| Formula | Space group | Method | Bulk modulus B [GPa] |
|---|---|---|---|
| Ta3Se4 | P63/m | r²SCAN+rVV10 | 89 |